Calculated properties

Hf5Sc3In (space group #42) | MACE-MPA-0 (machine-learned potential) | volume 22.5 Å³ per atom